compound, functional, remark, transition-state energy relative to the adsorbed reactant [eV]
CHCHCHCHCH* → CHCHCHCHC* + H* on Ru(0001), optB88-vdW//rev-vdW-DF2, the same calculation in rev-vdW-DF2 missed its lab check, 0.16
breakdown of MoO2(CH3)I already adsorbed on molybdenum (321) into MoO2I* and CH3*, r²SCAN+rVV10//rev-vdW-DF2, "the same calculation in rev-vdW-DF2 missed its lab check; only an estimate, as no saddle converged", 0.59